r2SCAN+rVV10 predicts that a single Mo adatom on Cu(100) with Sb in a quarter of its top layer (remark: a lower site may have been missed; the adatom is metastable, as it's lower once it enters or rearranges the surface; the added element's arrangement is assumed) has an energy change for site exchange with a surface atom of -1.856 eV.